{"compound": "gas-phase ion-pair formation e⁻ + BMe(OMe)2 → B(OMe)2⁺ + CH3⁻ + e⁻", "method": "r2SCAN-D4//ωB97X-D3(BJ)", "remark": "not checked against measurements", "thermochemical threshold energy at 0 K [eV]": 10.49}
{"compound": "the gas-phase dissociative electron attachment e⁻ + MoH4 → MoH3 + H⁻", "method": "ωB97M-V//ωB97X-D3(BJ)", "remark": "not checked against measurements", "thermochemical threshold energy at 0 K [eV]": 1.69}